Simulation summary

## hydroxylated α-cristobalite SiO₂(101) (single silanols, 4.9 OH/nm²), C atom (in C7H20HfN3; bonded to 3 H and C; one of 2 alike) of the adsorbed product of the step O-Hf(NEtMe)3* + MeNH2 → O-Hf(NHMe)(NEtMe)2* + HNEtMe (earlier: Hf(NEtMe)4 binds at O-H and loses NEtMe as HNEtMe), 0.61 nm⁻² coverage
r²SCAN ΔSCF on r²SCAN+rVV10 geometries results
remark: not checked against measurements; the product may have lower forms
C 1s CLS (ref.: C bonded to 3 H and 1 C in gaseous Hf(NMeEt)4): -0.36 eV
initial-state part of the C 1s shift (relative to C bonded to 3 H and C in gaseous Hf(NEtMe)4): 0.25 eV
final-state (screening) part of the C 1s shift (relative to C bonded to 3 H and C in gaseous Hf(NEtMe)4): -0.61 eV

## p(2×1)-O/Mo(110) (0.5 ML, threefold hollow), C atom (bonded to 3 H and N; C-N 1.48 Å; one of 5 alike) of intact adsorbed HfCp(NMe2)3, 0.89 nm⁻² coverage
r²SCAN ΔSCF on r²SCAN+rVV10 geometries results
remark: not checked against measurements; at best metastable, as a reacted form is lower
C 1s CLS (ref.: C bonded to 3 H and N in HfCp(NMe2)3 gas, WF of adsorbate-free surface added): -0.49 eV
initial-state part of the C 1s shift (relative to C bonded to 3 H and N in gaseous HfCp(NMe2)3, after adding the adsorbate-free surface's work function): 1.55 eV
final-state (screening) part of the C 1s shift (relative to C bonded to 3 H and N in gaseous HfCp(NMe2)3, after adding the adsorbate-free surface's work function): -2.04 eV

## bare Ru(0001), C atom (in C2H6N; bonded to 3 H and N; one of 2 alike) of reacted Sn(NMe2)4 (split into C6H18N3Sn (on Ru) and C2H6N (on Ru)), coverage 0.99 per nm²
RPBE ΔSCF on r²SCAN+rVV10 geometries results
remark: not checked against measurements; other products may be lower
C 1s binding energy shift with respect to C bound to 3 H and one N in gas-phase TDMASn after adding the work function of the adsorbate-free surface: -0.84 eV

## bare amorphous Al2O3, C atom (in C2H6Al; bonded to 3 H and Al, and to Al of the surface) of reacted AlMe2Cl (split into C2H6Al (on Al and O) and Cl (on Al)), coverage 0.90 per nm²
HSE06 ΔSCF on r²SCAN+rVV10 geometries results
remark: not checked against measurements; one small patch, and a learned potential made the glass; other products may be lower
C 1s core-level shift (CLS) referenced to C coordinated by 3 H and Al in the free AlMe2Cl molecule: 0.65 eV